DFT results

Task: estimate the PBEsol result for the (100) surface of PtPdSi [I-4m2] (8.1 Å film) (remark: doubtful).
Answer: surface energy 1.5 J/m²

Q: What does PBEsol give for the (110) surface of CsSrCl3 [Cmcm] (12.4 Å film)?
A: The surface energy is 0.3 J/m².